RPBE//r2SCAN+rVV10 gives the reaction SiHCl2* → SiCl2* + H* (decomposition of an adsorbed fragment; the group's H moves to a surface Ge atom that is bonded to its site, and its Si atom bonds to a surface Ge atom that is bonded to its site) at neighbouring atoms of two dimers in one row (Ge-SiHCl2 and Ge-H) on otherwise clean Ge(001)-2×1 (2.56 nm² cell) (remark: not checked against measurements; the reference surface relaxed to a lower form) a ΔE_rxn of 0.32 eV and an energy of reaction to the product, lowest-energy site found of -0.08 eV. optB88-vdW//rev-vdW-DF2 gives bond scission in adsorbed SiH₂F yielding SiH₂* + F* on the Ni/Si termination of NiSi(010) (Miller indices for b < a < c) (remark: not checked against measurements; a bond is so stretched that an adsorbate may be little more than its pieces) an energy change of the surface reaction, each species adsorbed on its own of -0.64 eV. optB88-vdW//rev-vdW-DF2 predicts that the reaction Rh(hfac)(a) → Rh(a) + hfac(a) on Rh(100) (hfac: hexafluoroacetylacetonate) (remark: this method puts whole depositions too far uphill; a bond is so stretched that an adsorbate may be little more than its pieces) has an energy change of the surface reaction, each species adsorbed on its own of -0.07 eV. optB88-vdW//rev-vdW-DF2 predicts that SiI₃CH₃* dissociation into CH₃* and SiI₃* on the Si/Ti-terminated Ti₅Si₃(0001) surface (remark: not checked against measurements; the program warned about an electronic state) has an energy change of the surface reaction, each species adsorbed on its own of -2.37 eV. r2SCAN+rVV10//rev-vdW-DF2 predicts that CH₄* → CH₃* + H* on the Al-terminated D0₂₃ ZrAl₃(110) surface (remark: not checked against measurements) has an energy change of the surface reaction, each species adsorbed on its own of 0.12 eV. rev-vdW-DF2//r2SCAN+rVV10 gives the ligand transfer F* + SiHCl(CH3)2 → Cl* + SiHF(CH3)2, which hands Cl to a top Li atom (originally bonded to 5 F) on (100) LiF surface (1.18 nm² cell) (remark: not checked against measurements; the product has a lower form) a net reaction energy including product desorption, relative to the separated reactants of 1.47 eV and a desorption energy of the product molecule of 0.93 eV. rev-vdW-DF2//r2SCAN+rVV10 predicts that the reaction O-H* + O-Zr(C5H5)(NMe2)2* → (O)2Zr(C5H5)(NMe2)* + HNMe2 (later ligand exchange; following O-H* + ZrCp(NMe2)3 → O-Zr(C5H5)(NMe2)2* + HNMe2; the grafted Zr is bonded to one O of the surface; one surface proton has also moved) on amorphous Ta₂O₅ with 4.7×10¹⁴ OH/cm² (1.27 nm² cell) (remark: not checked against measurements; one patch of a glass that a learned potential made; the starting surface has a lower form) has a ΔE_rxn (separated products) of -0.03 eV, an overall reaction energy to separated products, best site found of -0.40 eV, an energy change of reaction up to the adsorbed products of -0.80 eV and a desorption energy E_des (gaseous product) of 0.77 eV. RPBE//rev-vdW-DF2 predicts that the reaction Si3H8* → SiH3SiHSiH3* + H* on Si-terminated NiSi2(111) precovered with 15.6 Ni per nm² (1.15 nm² cell) (remark: not checked against measurements; an adsorbate has partly split; it may split as it lands; the surface itself rearranges; an adsorbed state may be short-lived) has an energy change of the surface reaction, each species adsorbed on its own of 0.41 eV. rev-vdW-DF2//r2SCAN+rVV10 gives the reaction Sb (adatom) + P (top layer) → Sb (top layer) + P (adatom) (an adatom's exchange into the top layer) on clean InP(110) (1.47 nm² cell) (remark: not checked against measurements) a ΔE_rxn of 0.53 eV. RPBE//rev-vdW-DF2 predicts that Si₂H₆* → SiH₃SiH₂* + H* on Cl-precovered Co/Si-terminated CoSi(100) (8.5 Cl/nm²) (1.17 nm² cell) (remark: not checked against measurements; the surface itself rearranges; it may split as it lands; the layer rearranges into a higher form than its reference, and a lower one may exist) has an energy change of the surface reaction, each species adsorbed on its own of 2.06 eV. RPBE//rev-vdW-DF2 predicts that the reaction Hf(CH3O)(MeCp)2(CH3)* → Hf(CH3O)(MeCp)2* + CH3* on Hf/N-terminated HfN(100) (remark: this method puts whole depositions too far uphill) has an energy change of the surface reaction, each species adsorbed on its own of -0.30 eV. r2SCAN+rVV10 gives the reaction Ge-Se + HF → Ge-F + H-Se of one molecule with one Ge-Se bond in a-GeSe₂ (at one 2.38 Å bond picked as typical, with the attacked Ge bonded to 4 Se, and the leaving Se to 2 Ge at an angle of 80° to the bond) (remark: this method missed its lab check on reaction energies; a learned potential made the glass) an overall reaction energy from the free gas molecule and guest-free glass to the product (negative if downhill) of 0.30 eV. RPBE//rev-vdW-DF2 gives the reaction Ru(CH2CHCHCH2)(PhEt)* → Ru(cyclo[C(CHCH3)CHCHCHCHCH])(CH2CHCHCH2)* + H* on Ru(0001) (PhEt: ethylbenzene) (remark: this method puts whole depositions too far uphill; a bond is so stretched that an adsorbate may be little more than its pieces; an adsorbate's ring lies on the surface, and has nearly left its metal) an energy change of the surface reaction, each species adsorbed on its own of -0.32 eV. optB88-vdW//rev-vdW-DF2 predicts that the elementary step CH₃CCH₂* → CH₃C* + CH₂* over Al/Cu-terminated CuAl₂(101) (θ phase) (remark: not checked against measurements) has an energy change of the surface reaction, each species adsorbed on its own of 0.96 eV. optB88-vdW//rev-vdW-DF2 predicts that the reaction Ti(HN(CH3)2)(N(CH3)2)Cp(NH)* → Ti(N(CH3)2)Cp(NH)* + HN(CH3)2* on N/Ti-terminated TiN(100) (remark: this method puts whole depositions too far uphill) has an energy change of the surface reaction, each species adsorbed on its own of -1.46 eV. rev-vdW-DF2//r2SCAN+rVV10 predicts that the reaction OH* + H2O2 → OOH* + H2O (surface group's replacement) on hydroxylated wurtzite ZnO(0001), OH_br density = 5.6 nm⁻² (br = bridging) (1.08 nm² cell) (remark: not checked against measurements; the polar slab has an unscreened field; the product isn't quite the equation's) has an overall reaction energy, from separated reactants to separated products of -0.68 eV, a reaction energy to the adsorbed product state, referenced to the separated reactants, before desorption of -1.52 eV and a desorption energy E_des (gaseous product) of 0.85 eV. optB88-vdW//rev-vdW-DF2 predicts that cyclo[CH(SiI₃)CHCHCHCH]* decomposition to (Cp)* and SiI₃* over Si-terminated HfSi(210) (indexed with b < c < a) (remark: not checked against measurements; an adsorbate has partly split) has an energy change of the surface reaction, each species adsorbed on its own of -1.54 eV. optB88-vdW//rev-vdW-DF2 predicts that loss of one I atom from adsorbed SiICH₃ to the surface, forming SiCH₃* and I*, on Si-terminated Mo₅Si₃(110) (remark: not checked against measurements) has an energy change of the surface reaction, each species adsorbed on its own of -0.62 eV. optB88-vdW//rev-vdW-DF2 predicts that the reaction SiF3N(CH3)2* → N(CH3)2* + SiF3* on Mo/Si-terminated tetragonal MoSi2(110) (remark: not checked against measurements) has an energy change of the surface reaction, each species adsorbed on its own of -0.47 eV. rev-vdW-DF2//r2SCAN+rVV10 gives the etch step (*N)2(*NH)SiF + HF(g) + NH3(g) → (*N)(*NH)SiF2 + *NH + NH3(g) (HF breaking the Si-N back bond (to *N), with NH3 as the proton's relay) on β-phase Si₃N₄(0001) with mixed surface termination, 6.0 NH₂ plus 6.0 NH per nm² (1.50 nm² cell) (remark: not checked against measurements) a net reaction energy including product desorption, relative to the separated reactants of 0.23 eV, a minimum ΔE_rxn over the sites sampled (separated reactants → separated products) of -0.11 eV and a reaction energy to the adsorbed products, referenced to the separated reactants, excluding desorption of 0.03 eV. RPBE//rev-vdW-DF2 predicts that the reaction hfac* → CHC(CF3)O* + CF3CO* on Ir(100) (hfac: hexafluoroacetylacetonate) (remark: not checked against measurements) has an energy change of the surface reaction, each species adsorbed on its own of -0.61 eV. r2SCAN+rVV10//rev-vdW-DF2 predicts that the reaction AlH3* + CuI* → AlH3I* + Cu* on Al/Cu-terminated η2-CuAl(001) (axes b < c < a) (remark: this method puts whole depositions too far uphill) has an energy change of the surface reaction, each species adsorbed on its own of 0.39 eV. r2SCAN on r2SCAN+rVV10 geometries gives the reaction Si-C + HBr → Si-Br + H-C of one molecule with one Si-C bond in non-crystalline SiOCN with 11 atom % H (represented by Si₄₀O₄₀N₁₈C₁₀H₁₄) (mean over 3 typical bonds) (remark: the same calculation in r2SCAN+rVV10 missed its lab check on reaction energies; the glass is a bond-switching model; many such bonds gave no path) an overall reaction energy from the free gas molecule and guest-free glass to the product (negative if downhill) of 0.91 eV. ωB97M-V//r2SCAN+rVV10 gives the reaction SiH4(g) + NH2* → NH(SiH3)* + H2(g) (exchange with a surface group; the molecule's Si atom gives one of its own H atoms to the leaving group, and takes the surface's) at a surface In atom on otherwise H-covered InN(0001) (H on three top atoms in four, a neighbouring In bears H, 1.30 nm² cell) (remark: not checked against measurements; the surface rearranged as it relaxed) an overall reaction energy, from separated reactants to separated products of -0.31 eV. r2SCAN+rVV10 predicts that the etch step (*C)2CH2 → the surface without it + CH2(g) (CH2 leaving; once the site has reacted with 1 H2) on diamond(111), with one H on each top C atom (0.88 nm² cell) (remark: this method missed its lab check on desorption) has a reaction energy ΔE with the products at infinite separation of 3.70 eV. optB88-vdW//rev-vdW-DF2 gives the reaction H2* + Cl* → HCl* + H* on Mo(321) precovered with 7.2 Cl per nm² (1.11 nm² cell) (remark: not checked against measurements) an energy change of the surface reaction, each species adsorbed on its own of 1.06 eV. rev-vdW-DF2 on r2SCAN+rVV10 geometries gives the reaction Y-O + NH3 → Y-NH2 + H-O of one molecule with one Y-O bond in a-Y₂O₃ (mean over 3 typical bonds) (remark: the same calculation in r2SCAN+rVV10 missed its lab check on reaction energies; a learned potential made the glass; the search is unsure in glasses with a metal; many such bonds gave no path; at some sites the attacked bond doesn't fully break; includes a settling of the glass itself; at some sites it includes a lasting rearrangement of the glass) an overall reaction energy from the free gas molecule and guest-free glass to the product (negative if downhill) of 1.03 eV. rev-vdW-DF2 gives the reaction Ta(CH3O)N* + H* → TaN* + CH3OH* on N-terminated ε-TaN(10-11) (remark: this method puts whole depositions too far uphill) an energy change of the surface reaction, each species adsorbed on its own of 1.90 eV. r2SCAN+rVV10 gives the etch step *Al + *OH + HF(g) + H2O(g) → *Al-F + H2O(g) + H2O(g) (HF turning OH into H2O, with H2O as the proton's relay) on hydroxylated α-Al2O3(0001), with 15.3 bridging OH per nm² (1.37 nm² cell) (remark: not checked against measurements; a surface atom is also pulled from its site) a net reaction energy including product desorption, relative to the separated reactants of 1.91 eV and a reaction energy to the adsorbed products, referenced to the separated reactants, excluding desorption of -0.14 eV. RPBE//rev-vdW-DF2 gives loss of one F atom from adsorbed AlF₃ to the surface, forming AlF₂* and F*, on Al-terminated Ni₂Al₃(101̄1) (remark: this method puts whole depositions too far uphill) an energy change of the surface reaction, each species adsorbed on its own of 0.29 eV. rev-vdW-DF2//r2SCAN+rVV10 gives the etch step (*Ge)GeCl3 → *GeCl + GeCl2(g) (GeCl2 leaving; once the site has reacted with 2 HCl) on (2×1)-reconstructed Si₀.₅Ge₀.₅(100) surface with each dimer atom terminated by one chlorine atom (at the Ge that starts bonded to Cl at 2.15, Cl at 2.15, Cl at 2.16 and Ge at 2.49 Å, whose 2.15 Å bond breaks, whose 2.49 Å bond breaks, 1.22 nm² cell) (remark: r2SCAN+rVV10 missed its lab check on desorption; includes the strain of a crowded layer; may include the relief of strain in an etched pit; one random arrangement of the alloy) a reaction energy ΔE with the products at infinite separation of 0.31 eV and a desorption energy E_des of the volatile product of 0.39 eV. r2SCAN on r2SCAN+rVV10 geometries predicts that the reaction Sn-O + HF → Sn-F + H-O of one molecule with one Sn-O bond in a-ZnSnO₃ (lowest found in a search over such bonds) (remark: the same calculation in r2SCAN+rVV10 missed its lab check on reaction energies; a learned potential made the glass; the search is unsure in glasses with a metal; the attacked bond doesn't fully break) has an overall reaction energy from the free gas molecule and guest-free glass to the product (negative if downhill) of -0.83 eV.